Task: estimate the r2SCAN+rVV10 result for CdSnSeCl2 [Cmcm].
Answer: cell volume per atom 26 Å^3/atom

Q: What does DFT (PBE) give for K2CrSe2 [Immm]?
A: The max. atomic moment is 3.40 μ_B, the magnetisation μ0M is 0.00 T and the energy of the lowest non-ferromagnetic order relative to the ferromagnetic state is -6 meV per magnetic atom.

Task: estimate the r2SCAN meta-GGA result for Co2LiNa3O6 [P1, #1].
Answer: theoretical density 3.05 g/cc, energy relative to the most stable decomposition products 74 meV per atom and E_coh 4.09 eV atom⁻¹

Task: estimate the HSEsol result for ZnIBr [Pna2_1, #33].
Answer: cell volume per atom 34 Å^3/atom

Task: estimate the r2SCAN+rVV10 result for HgPtC2N2 [Aem2, #39].
Answer: cell volume per atom 20 Å^3/atom

Q: What does r2SCAN meta-GGA give for lanthanum gadolinium oxide [P3m1, #156]?
A: The net magnetization is 0.0 μ_B/atom.

Q: What does r2SCANh give for Ca2BaN2 [P-3m1, #164]?
A: The formation enthalpy is -0.7 eV atom⁻¹.

Q: What does r2SCAN meta-GGA give for SnHgSr2 [Fm-3m, #225]?
A: The cell volume per atom is 33 Å^3/atom.

Q: What does r2SCAN with spin-orbit coupling give for SrCaP2Se6 [Pc]?
A: The spin splitting at the top of the valence band with the r2SCAN meta-GGA is 1 meV, the Rashba parameter at the VBM (r2SCAN) is 0.04 eV Å, the CBM spin splitting (r2SCAN) is 0.000 meV, the Rashba coupling strength αR at the bottom of the conduction band in r2SCAN is 0.01 eV Å and the valley splitting Δv of the valence band edge at the r²SCAN level is 0.000 meV.

Task: estimate the r2SCAN meta-GGA result for Ta4C3N [Pm-3m, #221].
Answer: theoretical density 14.63 g/cc, energy relative to the most stable decomposition products 81 meV per atom, E_coh 8.21 eV atom⁻¹ and DOS(EF) 0.33 per eV per atom

Task: estimate the HSE06 hybrid DFT result for Mn3Ba2Sb2Te2 [P-4m2, #115].
Answer: calculated band gap Eg 1.1 eV

Q: What does r2SCAN meta-GGA give for NaTcO3 [Pnma]?
A: The shear modulus μ is 94.1 GPa and the elastic modulus (E) is 232 GPa.

Q: What does r2SCAN meta-GGA give for TaLuSr2O6 [C2/m, #12]?
A: The formation enthalpy is -3.5 eV atom⁻¹.

Task: estimate the r2SCAN meta-GGA result for InZn2Pt [Cmcm, #63].
Answer: cell volume per atom 18 Å^3/atom

Task: estimate the r2SCAN meta-GGA result for α-titanium nitride iodide.
Answer: formation enthalpy -1.4 eV atom⁻¹

Q: What does r2SCAN meta-GGA give for CsNaMn2As2 [P4mm]?
A: The net magnetization is 0.0 μ_B/atom.

Q: What does DFT (PBE) give for Cs4PTe [P-3m1, #164]?
A: The formation enthalpy is -0.6 eV atom⁻¹.

Q: What does DFT (PBE) give for sodium metasilicate [Cmc2_1, #36]?
A: The calculated band gap Eg is 3.9 eV.

Q: What does DFT-LDA give for Al2Be3Si5C8 [P3m1, #156]?
A: The formation enthalpy is -0.2 eV atom⁻¹.

Q: What does r2SCAN+rVV10 give for AuCs6SbTe [P2_12_12_1, #19]?
A: The calculated band gap Eg is 0.5 eV.

Task: estimate the DFT (PBE) result for CaPt [P63/mmc].
Answer: formation enthalpy -0.9 eV atom⁻¹

Task: estimate the r2SCAN+rVV10 result for Be13Zr [Fm-3c, #226].
Answer: net magnetization 0.0 μ_B/atom

Task: estimate the r2SCAN+rVV10 result for VPbO3 [I4_1md, #109].
Answer: theoretical density 7.85 g/cc, energy relative to the most stable decomposition products 75 meV per atom, E_coh 5.43 eV atom⁻¹ and DOS(EF) 0.22 per eV per atom

Q: What does r2SCAN meta-GGA give for Be2CuBS4 [Pmn2_1, #31]?
A: The formation enthalpy is -0.8 eV atom⁻¹.

Q: What does DFT (PBE) give for Ir5CrSc2B2 [P4/mbm, #127]?
A: The theoretical density is 13.76 g/cc, the energy relative to the most stable decomposition products is 0 meV per atom, the E_coh is 6.84 eV atom⁻¹ and the DOS(EF) is 0.41 per eV per atom.

Task: estimate the r2SCAN meta-GGA result for CaRb3AsI2 [R3m, #160].
Answer: net magnetization 0.0 μ_B/atom

Task: estimate the r2SCAN meta-GGA result for EuCd(CO3)2 [R-3].
Answer: formation enthalpy -1.9 eV atom⁻¹

Q: What does RPBE give for Ni3CaO6 [C2/m, #12] (compare: mixture)?
A: The GGA-RPBE atomic volume is 12.30 Å^3/atom, the E_form (GGA-RPBE) is -1.104 eV atom⁻¹ and the largest magnetic moment on any atom in GGA-RPBE is 0.86 μ_B.

Q: What does HSE06 hybrid DFT give for Al2RaO4 [I-4, #82]?
A: The calculated Eg (direct) is 5.37 eV and the theoretical density is 4.91 g/cc.

Q: What does r2SCAN meta-GGA give for ZnPdMn [I4mm, #107]?
A: The theoretical density is 8.67 g/cc, the E_coh is 3.34 eV atom⁻¹ and the DOS(EF) is 0.291 per eV per atom.

Q: What does r2SCAN+rVV10 give for CdRa2As2 [Pnma, #62]?
A: The cell volume per atom is 35 Å^3/atom.

Q: What does r2SCAN meta-GGA give for GaIn3S4 [P-6m2, #187]?
A: The ε∞ (r2SCAN) is 5.81.